Computed values

We ran DFT-PBEsol on the band of the N-C stretch of CH2 bonded to C and N (mixed with the N-C stretch of CH3 bonded to N; skeletal bend at Si bonded to four N; the highest in wavenumber of 3 such; one mode per cell) at the reacting site after the step Hf(NEtMe)4 → Hf(NEtMe)3* + NEtMe* on bare β-Si3N4(0001) (1.5 nm² cell) (remark: not checked against measurements; the product may have lower forms; rough, from few k-points) and found that its per-cell infrared absorption intensity summed over x and y in the surface plane is 94 km/mol.

When the band of the antisymmetric Zr-Cl stretch of Cl bonded to Zr (one mode per cell) at the reacting site after the step Hf-O-H* + ZrCl4 → Hf-O-ZrCl3* + HCl (earlier: HfCl4 binds at O-H and loses Cl as HCl, then H2O replaces the grafted group's Cl with OH, releasing HCl (three times)) on α-cristobalite SiO2(101) with 4.9 single silanols per nm² (1.6 nm² cell) is calculated with DFT-PBEsol (remark: not checked against measurements; the product may have lower forms; rough, from few k-points), the per-cell infrared absorption intensity summed over x and y in the surface plane is 14 km/mol.

We ran rev-vdW-DF2 on the band of the bend of CH bonded to two C and Hf (mixed with the C-C stretch of CH bonded to two C and Hf; the highest in wavenumber of 6 such; 2 modes per cell) at the reacting site after the step Si-H* + HfCp(NMe2)3 → Si-Hf(C5H5)(NMe2)2* + HNMe2 on dimerized Si(100) slab (2×1 reconstruction, one terminal H per dimer atom) (1.2 nm² cell) (remark: not checked against measurements; the product may have lower forms) and found that its I<sub>IR</sub> per cell (E ⊥ surface) is 5.7 km/mol.

We ran DFT-PBEsol on the band of the bend of GeH bonded to three Ge (2 modes per cell) at the reacting site before the step Ge-H* + SiMe3(NMe2) → Ge-SiMe3* + HNMe2 on dimerized Ge(100) slab (2×1 reconstruction, one terminal H per dimer atom) (1.3 nm² cell) (remark: not checked against measurements) and found that its I<sub>IR</sub> per cell (E ⊥ surface) is 0.2 km/mol.

When the band of the Al-N stretch of NH2 bonded to Al and Hf (mixed with the motion of the slab's own bonds; one mode per cell) at the reacting site after the step N-H* + Hf(NMe2)4 → N-Hf(NMe2)3* + HNMe2 on AlN(10-10), with one NH2 on each top Al and one H on each top N (0.9 nm² cell) is calculated with rev-vdW-DF2 (remark: not checked against measurements; the product may have lower forms), the I<sub>IR</sub> per cell (E ⊥ surface) is 21 km/mol.

When the band of the rock of CH3 bonded to Si (mixed with the antisymmetric Si-C stretch of CH3 bonded to Si; the 2nd highest in wavenumber of 3 such; 2 modes per cell) at the reacting site after the step SiMe3(NMe2) → SiMe3* + NMe2* on clean monoclinic HfO<sub>2</sub>(-111) surface (1.3 nm² cell) is calculated with DFT-PBEsol (remark: not checked against measurements; the product may have lower forms; rough, from few k-points), the per-cell infrared absorption intensity summed over x and y in the surface plane is 88 km/mol.

When the band of the bend of GaH bonded to three N (mixed with the wag of H bonded to two Ga; 2 modes per cell) at the reacting site after the step H2(g) → H* + H* (at an adatom and the nearest rest atom (bare Ga and bare Ga)) on clean GaN(0001)-2×2 with Ga adatoms (1.0 nm² cell) is calculated with DFT-PBEsol (remark: not checked against measurements; the product may have lower forms; less sure, as it couples to atoms that were held), the I<sub>IR</sub> per cell (E ⊥ surface) is 0.0 km/mol.

When the band of the bend of OH bonded to two Al (mixed with the bend of OH bonded to two Al and Mo; the 2nd highest in wavenumber of 4 such; 5 modes per cell) at the reacting site after the step O-H* + O-MoF5* → (O)2MoF4* + HF (earlier: MoF6 binds at O-H and loses F as HF) on OH-terminated α-Al<sub>2</sub>O<sub>3</sub>(0001) with 15.3 bridging OH nm⁻² (1.4 nm² cell) is calculated with DFT-PBEsol (remark: not checked against measurements; the product may have lower forms; rough, from few k-points), the per-cell infrared absorption intensity summed over x and y in the surface plane is 810 km/mol.